First-principles data

With HSE06, we obtain for Ti₂PdN (11-20) (space group No. 166) (film thickness 8.8 Å) a vacuum work function of 3.3 eV.

With MACE-MPA-0 (machine-learned potential), we obtain for a Sn-for-Si substitution (SnSi) (site 2 of 2) in MgBeSi₂P₄ (space group No. 82) (1/10 substitution) an energy of substitution of 0.4 eV.

Calculations on FeNi₆ (10-11) (space group No. 148) (film thickness 12.3 Å) with HLE17 yield a density of states within about 0.2 eV of the Fermi energy of 1.012 states/eV per atom, a degree of spin polarisation around EF of -78.40 % and a highest spin magnetic moment among all atomic sites of 3.091 Bohr magnetons.

With HSE06, we obtain for Fe₄Al₃ (101) (space group No. 139) (film thickness 8.7 Å) a total magnetic moment per atom of 1.6 μ_B/atom.